Calculated properties

| compound | system | functional | remark | result | lab value |
|---|---|---|---|---|---|
| gas-phase reaction BCl2(OEt) → BCl(OEt) + Cl | - | a collision-limit estimate on r2SCAN-D4//PBE0-D3(BJ) | not checked against measurements | log10 of the upper-bound first-order rate constant (s⁻¹) in the high-pressure limit at 200 °C -36.5; log10 of the upper-bound first-order rate constant (s⁻¹) in the high-pressure limit at 300 °C -27.1; log10 of the upper-bound first-order rate constant (s⁻¹) in the high-pressure limit at 400 °C -20.5 | - |
| rutile (TiO2) | P substituting for Ti, using elemental reference phases for the atomic chemical potentials | HSE06 | a hybrid suits this metal reservoir poorly; not checked against measurements | defect formation enthalpy with the Fermi energy at midgap 3.87 eV; defect charge state q (E_F at midgap) 1 e; formation energy in the +1 charge state with the Fermi level at the valence band maximum 2.16 eV; formation energy in the 0 charge state with the Fermi level at the valence band maximum 5.14 eV | - |
| isolated neutral Ga–Kr atom pair | Kr → Ga (at rest), vs. E_lab, classical scattering on the repulsive part of V(r), lowest state found | scalar-relativistic r2SCAN | not checked against measurements | S_n at 220 eV 454 eV Å²; S_n at 661 eV 820 eV Å²; S_n at 2202 eV 1510 eV Å²; S_n at 6606 eV 2360 eV Å² | - |
| amorphous InGaZnO4 with an areal OH density of 6.9 groups/nm² | reaction O-GaMe2* + H2O → O-GaMe(OH)* + CH4 (co-reactant's ligand exchange; following O-H* + GaMe3 → O-GaMe2* + CH4; the grafted Ga is bonded to two O of the surface), surface supercell of 1.16 nm² | r2SCAN+rVV10 | one patch of a glass that a learned potential made; other bonds change too | net charge of the reacting Ga atom from Bader analysis of the transition state 1.64 e; net charge of the reacting C atom from Bader analysis of the transition state -0.44 e; net charge of the reacting O atom from Bader analysis of the transition state -1.22 e; net charge of the reacting H atom from Bader analysis of the transition state 0.42 e | - |
| the reaction RuO* → Ru* + O* on Ru(0001) | - | harmonic transition-state theory on rev-vdW-DF2 | this method missed its lab check on barriers | log10(k_1/s⁻¹), forward step, T = 200 °C 8.8; log10(k_1/s⁻¹), forward step, T = 300 °C 9.4; log10(k_1/s⁻¹), forward step, T = 400 °C 9.8; log10 of the site-normalized backward rate constant in s⁻¹ at unit coverages, 300 °C 5.7 | - |
| gas-phase reaction BH2(nPr) → BH3 + propene | - | CCSD(T)//PBE0-D3(BJ) | not checked against measurements | enthalpy of reaction at 298 K 123.7 kJ mol⁻¹ | - |
| a-In–Ga–Zn–O with cation ratio In:Ga:Zn = 3:1:1 | Ga atom (neighbours O at 1.85, 1.85 and 1.86 Å; H at 1.59 Å; nearest metal Ga at 3.22 Å; 1.59 Å from the defect) at an O vacancy holding one H (charge +1; as H on metal; the missing O was bonded to 2 In, 1 Ga and 1 Zn; nearest metals Ga at 1.9 Å, In at 2.4 Å, In at 2.5 Å, Zn at 2.6 Å and In at 3.4 Å) | r2SCAN ΔSCF | not checked against measurements; a learned potential made the glass; without the cell's charged background, about 0.2 eV higher per unit of positive charge | core-electron binding energy shift ΔCEBE of Ga 2p from the Ga mean in the defect-free film 0.01 eV | - |
| In-Ga-O in the amorphous phase (In:Ga at. ratio 1:2) | O atom (bonded to 2 In and 2 Ga; 3.91 Å from the defect) at an O vacancy holding one H (charge +1; as H on metal; the missing O was bonded to 1 In and 2 Ga; nearest metals Ga at 1.9 Å, Ga at 2.0 Å, In at 2.3 Å, In at 3.3 Å and Ga at 3.5 Å) | r²SCAN | such values missed their lab check; a learned potential made the glass | ¹⁷O quadrupole coupling C_Q (eQV_zz/h) 3.29 MHz; η_Q 0.79 | - |
| Sn in place of one Ni atom in the top plane of the ferromagnetic Ni(111) surface | - | rev-vdW-DF2 | - | Sn height above the topmost atoms of the clean surface 0.59 Å; deviation of the tin atom from the regular lattice position 0.59 Å; minimum Sn–Ni interatomic distance 2.58 Å; Bader charge on Sn 0.41 e; change in the slab's magnetic moment -2.0 μB; largest shift in a host atom's position 0.04 Å | - |
| 2H-WS2 (P63/mmc) with Nb on 4.17% of the W sites (7.7×10²⁰ cm⁻³) | bulk layered crystal, periodic array of neutral dopants, at the undoped r2SCAN+rVV10 lattice, no spin-orbit coupling | HSE06 on r2SCAN+rVV10 geometries | not checked against measurements | v_doped/v_undoped (band velocity at the Fermi surface, supercell folding corrected) 1.02; spectral weight of the unfolded band at the Fermi surface 91 %; relative Nb weight in the band's Fermi-surface states 6.2 %; contribution of the replaced host atom to the band at the Fermi surface before doping 2.9 % | - |
| gas-phase ion-pair formation e⁻ + Hf(OMe)4 → Hf(OMe)3⁺ + OCH3⁻ + e⁻ | - | ωB97M-V//ωB97X-D3(BJ) | not checked against measurements | thermochemical threshold E_th(0 K) 9.56 eV | - |
| amorphous silicon oxyfluoride (SiOF) whose F atomic fraction is 7% (represented by Si36F8O68) | reaction Si-O + HCl → Si-Cl + H-O of one molecule with one Si-O bond, minimum encountered when sampling such bonds | r2SCAN on r2SCAN+rVV10 geometries | barely checked against measurements; the glass is a bond-switching model; probably about 0.2 eV too low, to judge by coupled cluster on molecules | E_TS (vs. free gas + empty glass) 1.11 eV | - |
| cubic GaP | F substituting for P, charge-neutral defect, F relaxed from the lattice site to an interstitial-like position next to a vacancy | r²SCAN | - | on-site force constant of F along the softest direction 1.5 eV/Å²; intermediate principal on-site spring constant k_mid of fluorine 2.9 eV/Å²; largest eigenvalue of the on-site force-constant matrix of F 8.1 eV/Å² | - |
| gas-phase reaction GeH3(SiMe3) → GeH3 + SiMe3 | - | PBE0-D3(BJ) | - | r(Ge-Si), leaving ligand, reactant geometry 2.378 Å; summed Wiberg-Mayer bond order to the departing ligand 0.93; relaxed stretching force constant of the bond being broken 158 N/m; Σq_Bader over the atoms of the leaving ligand, reactant state 0.39 e; bond snapping energy (electronic, unrelaxed fragments) 319 kJ mol⁻¹ | - |
| Si-I | Mo on a lattice site | HSE06 | less sure for a partly filled d or f shell; a charge may not be stable | acceptor ionization energy (0/-1) 1.10 eV; charge-state transition level (0/-1) under the CBM 0.04 eV | Si (Fd-3m): defect level above the valence band 0.3 eV (for Mo, acceptor) |
| gaseous MoF3(NH2)⁻ | quartet, anion of: amidotrifluoromolybdenum | ωB97X-D3(BJ) | - | Hirshfeld charge of the molybdenum atom 0.51 e; Hirshfeld q_min(F) -0.44 e; maximum Hirshfeld atomic charge q_max(F) -0.38 e; Hirshfeld charge of the amido ligand -0.24 e; Hirshfeld spin density on Mo 2.64; minimum stockholder (Hirshfeld) spin population at an individual F atom 0.07 | - |